Rb6HgS4 (P63mc): theory against experiment

Density: expt.: 3.8 g/cm³ (hexagonal) | calculated: r2SCAN+rVV10 3.83 g/cm³